TlCaSCl, 2D slab by SCAN+rVV10 → formation energy -1.76 eV/atom
L12 Ni3Sn (Pm-3m) by LDA → density of states within about 0.4 eV of the Fermi level 0.865 states/eV per atom
Y₄GePTe₂ (Cmmm) by HSE06 → volume 26.5 Å³/atom
Y-Cd-Au-Zn compound Y₄CdAuZn₂ (Pmm2), superlattice with a 1 + 1 repeat by PBEsol → formation energy -0.48 eV/atom
RuSiTe₄ (Pca2₁), superlattice with a 2 + 2 repeat by PET-OMat-S (machine-learned potential) → bulk modulus 64 GPa
Fe-Ru-Pt compound FeRuPt (I4mm) by LDA (remark: not the ground state; doubtful: it includes the strain energy of another functional's geometry) → formation energy -0.01 eV/atom
Ag-La-Pd-Al compound AgLaPd₂Al₂ (P3̄m1) by r2SCAN+SOC → volume 19.5 Å³/atom
Cu-Al compound CuAl₅ (P4/mmm) by r2SCAN → density of states within about 0.4 eV of the Fermi level 0.345 states/eV per atom
NiMnSeS (Pmm2), superlattice with a 1 + 1 repeat by optPBE-vdW → formation energy -0.45 eV/atom
Nb-Pd-Pt compound Nb₂Pd₃Pt₃ (Pmmn), superlattice with a 2 + 2 repeat by r2SCAN+D3(BJ) → density of states within about 0.4 eV of the Fermi level 0.478 states/eV per atom
Fe-Au-Ga compound FeAuGa₂ (Pmma) by PBEsol+DMFT → largest lasting moment of a d shell in the paramagnet 0.812 μB, largest instantaneous moment of a d shell 1.877 μB, mass enhancement of the quasiparticles 1.939
niobium vanadium carbide (NbVC₂) (Pmmm), superlattice with a 3 + 3 repeat by HSE06 → formation energy -0.56 eV/atom
LaFI₂, 2D slab, 180°-twisted bilayer, I-on-F stacking by rev-vdW-DF2 → electron affinity 3.99 eV
ordered Ba₀.₅Ca₀.₅Se₀.₂₅S₀.₂₅Te₀.₅ (P1̄), superlattice with a 2 + 2 repeat by PET-OMAD-S (machine-learned potential) → bulk modulus 40 GPa
Ti-Ta-Nb-Co compound TiTaNbCo (F4̄3m) by r2SCAN → formation energy -0.01 eV/atom
Cd₃Mg₃S₂Te₄ (Cm) by PBEsol → hole mass (harmonic mean over directions) 0.302 m_e